DFT results

* Cu6MgAl [Fm-3m]: r2SCAN+D3(BJ)-ATM+SOC energy of formation -0.11 eV per atom